Computed values

Hg2MgTe3 in Cmc21 by CAM-B3LYP → elastic Debye temperature 165.1 K
Ca4SOF4 in C2/m by DFT (PBEsol) → elastic Debye temperature 480.8 K
AlWMo2 in P4/mmm by DFT (PBEsol) → elastic Debye temperature 369.6 K
CdZn3S2Se2 in Amm2 by DFT (PBEsol) → elastic Debye temperature 270.8 K
ordered Sn0.375Ge0.25Si0.375 in P3m1 by DFT (PBEsol) → elastic Debye temperature 274.4 K
La4SiSeS2 in P2/m by DFT (PBEsol) → elastic Debye temperature 298.5 K
Cd2CsBO3Cl2 in R32 by DFT-LDA → elastic Debye temperature 172.0 K
ordered AlP0.5Sb0.5 in R-3m by DFT (PBEsol) → elastic Debye temperature 313.4 K
CuLi5O4 in C2/m by PBEsol+U → elastic Debye temperature 616.6 K
BAl3P3As in Pmm2 by GFN1-xTB (tight binding) → elastic Debye temperature 459.9 K
SnKAs in P3m1 by DFT (PBEsol) → elastic Debye temperature 204.5 K
Cd2BeS2Se in I-4m2 by DFT (PBEsol) → elastic Debye temperature 260.1 K
Zn2MgSe3 in I-4m2 by optPBE-vdW → elastic Debye temperature 255.4 K
RaLi4Sb2 in R-3m by DFT (PBEsol) → elastic Debye temperature 247.8 K
SnNbTiHf in P4mm by HSE06 hybrid DFT → elastic Debye temperature 310.3 K
MnVZr2 in R-3m by SevenNet-l3i5 (machine-learned potential) → elastic Debye temperature 207.0 K
CuRh2Zr in P4/mmm by HSE06 hybrid DFT → elastic Debye temperature 401.0 K
Zn5Mg2S7 in R3m by DFT (PBEsol) → elastic Debye temperature 340.5 K
CsBiN in C2/m by DFT (PBEsol) → elastic Debye temperature 102.9 K
CsKLi2Se2 in P4mm by DFT (PBEsol) → elastic Debye temperature 200.0 K
Y2PdZnO6 in R-3 by DFT (PBEsol) → elastic Debye temperature 378.4 K
inverse Heusler CoTi2Si by DFT-LDA → elastic Debye temperature 416.9 K
Pb2Sr6SO in Fm-3m by MACE-MPA-0+D3(BJ) (machine-learned potential) → elastic Debye temperature 220.1 K
TiScMg in P3m1 by DFT (PBEsol) → elastic Debye temperature 389.9 K